First-principles data

freestanding (11-20)-oriented film of wurtzite ZnO (P63mc, 14 cation layers thick), clean slab
functional: r2SCAN+rVV10
remark: not checked against measurements
surface stress f along the 5.20 Å cell axis (f > 0 for tension): -1.01 N/m
surface stress τ transverse to the 5.20 Å unit-cell edge (τ > 0 tensile): -0.49 N/m
unsigned shear surface stress along the cell's 5.20 Å side: 0.00 N/m